First-principles data

Compound; Symmetry; Case; Method; Remark; Result
a-InGaZnO (In:Ga:Zn = 2:2:1); -; "In atom (with a share of the trapped electrons; neighbours O at 2.30, 2.31, 2.53 and 2.61 Å; nearest metal In at 2.99 Å; 3.05 Å from the defect) at interstitial H (charge -1; as a hydroxyl; nearest metals Ga at 2.4 Å, In at 2.4 Å, Zn at 2.5 Å, Zn at 2.7 Å and In at 3.1 Å)"; r2SCAN ΔSCF; "not checked against measurements; a learned potential made the glass; metals trap two of the electrons, and in HSE06 such forms are almost never as stable as charge +1; includes a lasting rearrangement of the glass; without the cell's charged background, about 0.2 eV higher per unit of positive charge"; core-level In 3d binding-energy shift (relative to its element's mean in the defect-free film) 0.01 eV
single Ta atom on freestanding h-BN monolayer with a 21.8° tilt grain boundary of pentagon-heptagon (5-7) pairs containing N-N bonds; -; at the transition state for passing through; r2SCAN+rVV10; -; deformation energy of the sheet 1.82 eV
the aqueous cleavage of the Si-N bond of Si(NHSiH3)3-NH2 (a cluster model of silicon nitride) by water (helped by HF); -; 3 further explicit waters, etchant at 1 mol/L, associative path; ωB97M-V/SMD//B3LYP-D4; "this method missed its lab check; ωB97M-V's Si-N barriers are far below those from measured etch rates"; "gas-phase electronic part of the Gibbs energy barrier at 25 °C 117.9 kJ/mol; continuum solvation part of the Gibbs energy barrier at 25 °C -30.5 kJ/mol; zero-point part of the Gibbs energy barrier at 25 °C -5.6 kJ/mol; thermal enthalpy part of the Gibbs energy barrier at 25 °C -1.3 kJ/mol; entropic (-TΔS) part of the Gibbs energy barrier at 25 °C 1.2 kJ/mol"
free-standing (001)-oriented anatase TiO2 film (I41/amd, 4 cation layers thick); -; bare; r2SCAN+rVV10; not checked against measurements; "mean cation Bader charge in cation layer 1 (counted from the surface, mean of both faces) 2.28 e; mean cation Bader charge in cation layer 2 (counted from the surface, mean of both faces) 2.36 e"
a-InGaZnO4 (low density, 5.24 g/cc); -; "Zn atom (with a share of the trapped electrons; neighbours O at 1.90, 1.98 and 2.20 Å; nearest metal Ga at 2.51 Å; 1.75 Å from the defect) at an O vacancy (charge 0; the missing O was bonded to 1 Ga and 3 Zn; nearest metals Ga at 1.6 Å, Zn at 1.7 Å, Zn at 2.5 Å, Zn at 2.6 Å and Zn at 3.7 Å)"; r2SCAN ΔSCF; "not checked against measurements; a learned potential made the glass"; core-level Zn 2p binding-energy shift (relative to its element's mean in the defect-free film) -0.15 eV
an N vacancy near the interface of pseudomorphic Al0.25Ga0.75N on GaN(0001); -; 6.2 Å into the GaN from interface 2, the N face, (000-1), of GaN against Al0.25Ga0.75N, at a site bonded to 4 Ga; HSE06 hybrid DFT; one site in one model; "net spin moment (charge state +3) 0.00 μB; shortest distance across the vacancy, Ga-Ga (charge state +3) 3.87 Å"
zinc blende ZnO co-doped with 4.17% Na and 4.17% Sc on the cation sites; -; stress-free, one quasi-random Zn44Na2Sc2O48 cell; r2SCAN+rVV10; the same calculation in HSE06 missed its lab check; calculated band gap (counting any defect levels) 1.0 eV
dissociation of an isolated HfCl2Br2 molecule into HfCl2Br and Br⁻ upon capture of a free electron; -; -; B2GP-PLYP-D3(BJ)//ωB97X-D3(BJ); not checked against measurements; thermochemical threshold energy at 0 K 1.38 eV
alpha-quartz silicon dioxide; -; C replacing O, in its lowest form at each charge; HSE06 hybrid DFT; "the supercell may bias an open shell's anisotropy; not checked against measurements"; "lowest principal value of the elastic dipole (positive if it expands the crystal) (charge -1, Fermi level at the valence band top) -1.3 eV; middle principal value of the elastic dipole (positive if it expands the crystal) (charge -1, Fermi level at the valence band top) 1.4 eV; highest principal value of the elastic dipole (positive if it expands the crystal) (charge -1, Fermi level at the valence band top) 5.5 eV"
the gas-phase reaction CHCCHO → CHCCO + H; -; -; RPBE//PBE0-D3(BJ); -; reaction enthalpy at 298 K 319.0 kJ/mol
gas-phase reaction ZnMe(OEt) → Zn(OEt) + Me; -; -; a collision-limit estimate on PBE0-D3(BJ); not checked against measurements; "log10 of an upper bound on the high-pressure rate constant in s⁻¹ (200 °C) -16.1; log10 of an upper bound on the high-pressure rate constant in s⁻¹ (300 °C) -10.1; log10 of an upper bound on the high-pressure rate constant in s⁻¹ (400 °C) -6.0"
a 6-atom Ta cluster on monolayer WSe2; -; unreacted with the surface; r2SCAN+rVV10; this method missed its lab check; energy of the heaped or upright form less the flat-lying form -3.93 eV
gaseous TeI3; -; name: tellurium triiodide; ωB97M-V without VV10//ωB97X-D3(BJ); -; dipole moment 1.01 D
atomic Ta adsorbed on the Si-terminated (211) facet of Ta2Si (structure type CuAl2); -; top atoms shifted to the lowest form found in the cut's own cell; r2SCAN meta-GGA; "this method missed its lab check on pure metals' adatoms; a lower path may exist; may include the magnetism of the slab's underside; uses lower magnetic states in which it wasn't relaxed; this form of the face wouldn't be stable in equilibrium"; "migration barrier (across [-111]) 2.40 eV; activation energy of diffusion, formation plus migration (across [-111], stoichiometric crystal at 300 °C) 3.16 eV"
fluorinated bixbyite In2O3(111) surface with 3.4 bridging F/nm²; -; etch step *InF + *O + HF(g) + H2O(g) → *InF-F + *O-H + H2O(g) (HF splitting its H-F bond over InF and O, with H2O as the proton's relay), at a site with one In that starts bonded to O at 2.15, O at 2.16, O at 2.20, O at 2.25, O at 2.27 and F at 2.28 Å, 1.78 nm² cell; r2SCAN+rVV10; "not checked against measurements; no saddle was found; the barrier from the intact adsorbed state is unknown; the path is probably at a poor site"; activation barrier (from the start of the path) 0.00 eV
aqueous cleavage of the Si-O bond of Si(OH)2F-OSiH3 (a cluster model of SiO2) by water (helped by NH4⁺); -; 3 further explicit waters, etchant at 1 mol/L, associative path; ωB97M-V/SMD//B3LYP-D4; this method missed its lab check; "electronic energy of the third intermediate relative to the separated reactants (adduct) -16.2 kJ/mol; electronic energy of the fourth transition state relative to the separated reactants (Si-O breaks) -13.6 kJ/mol; electronic energy of the product complex relative to the separated reactants -35.0 kJ/mol"
Ag; Fm-3m; Au migration by the vacancy mechanism, path: the lowest for long-range travel, on Ag's site, paired with a vacancy of Ag; DFT (PBEsol); "a rival form or path lies close; this method missed its lab check"; "migration volume (positive if pressure raises the barrier) 3.0 Å³; slope of the migration barrier with tensile biaxial strain in the (111) plane (minimum over orientations) -26 meV/%; slope of the migration barrier with tensile biaxial strain in the (111) plane (maximum over orientations) -24 meV/%; slope of the migration barrier with tensile strain under uniaxial stress along [100] (minimum over orientations) -59 meV/%; slope of the migration barrier with tensile strain under uniaxial stress along [100] (maximum over orientations) 25 meV/%"
decomposition of adsorbed Ta(CH3)Cl to adsorbed Ta(CH3) and adsorbed Cl on the nitrogen-terminated (10-11) face of ε-TaN; -; -; rev-vdW-DF2; this method puts whole depositions too far uphill; reaction energy (each species adsorbed separately) 0.15 eV
face-centered cubic iridium; -; vacancy-mediated vanadium diffusion on the Ir sublattice, path: the lowest for long-range travel; DFT (PBEsol); -; migration barrier 2.64 eV
monoclinic hafnium dioxide; P21/c, no. 14; interstitial Fe atom, charge 0, spin 1, about C1 symmetry, nucleus: Fe with 3 O at 1.96 to 2.04 Å and 4 Hf at 2.55 to 2.75 Å, part of the defect and with the most spin; HSE06 hybrid DFT; "transition-metal guests' couplings missed their lab check; the orbital term is left out, and may be large"; "principal ⁵⁷Fe hyperfine value (smallest in size) -28.7 MHz; principal ⁵⁷Fe hyperfine value (middle in size) -41.4 MHz; principal ⁵⁷Fe hyperfine value (largest in size) -55.4 MHz; core-polarization part of the isotropic ⁵⁷Fe hyperfine coupling -43.3 MHz"
(100) silicon with a 2×1 dimer reconstruction and every dimer atom singly F-terminated; -; "etch step (*Si)CF3 + HF(g) → *SiF + CHF3(g) (HF breaking the last C-Si back bond; once the site has reacted with 2 F2; C in place of the reacting Si atom), 1.18 nm² cell"; r2SCAN+rVV10; "this method missed its lab check on barriers; may include the relief of strain in an etched pit"; reverse barrier (from the adsorbed products) 3.29 eV
amorphous Ga-Zn-O with Ga:Zn = 5:1; -; "Ga atom (neighbours O at 1.85, 1.91 and 1.92 Å; nearest metal Zn at 2.86 Å; 1.73 Å from the defect) with the most spin in its sphere at an O vacancy holding two H (charge +1; as H2; the missing O was bonded to 3 Ga; nearest metals Ga at 1.7 Å, Ga at 2.6 Å, Ga at 2.8 Å, Ga at 2.9 Å and Ga at 3.4 Å)"; r2SCAN meta-GGA; "a learned potential made the glass; this form is never the stable one in HSE06"; "net s spin on the atom (in its PAW sphere) 0.205 electrons; net p spin on the atom (in its PAW sphere) 0.139 electrons; net d spin on the atom (in its PAW sphere) -0.003 electrons"
a-InGaZnO (In:Ga:Zn = 4:2:3); -; "O atom (bonded to 1 In, 1 Ga and 2 Zn; 3.86 Å from the defect) at interstitial H (charge -1; as a hydroxyl; nearest metals Zn at 2.3 Å, Ga at 2.3 Å, Zn at 2.6 Å, Zn at 2.7 Å and In at 2.7 Å)"; r2SCAN meta-GGA; "such values missed their lab check; a learned potential made the glass; metals trap two of the electrons, and in HSE06 such forms are almost never as stable as charge +1"; "quadrupole coupling C_Q of ¹⁷O 1.85 MHz; field-gradient asymmetry η 0.14"
gas-phase EI fragmentation pathway GeF4(PH3) + e⁻ → GeF3(PH3) + F⁺ + 2e⁻; -; -; r2SCAN-D4//ωB97X-D3(BJ); not checked against measurements; thermochemical threshold energy at 0 K 22.50 eV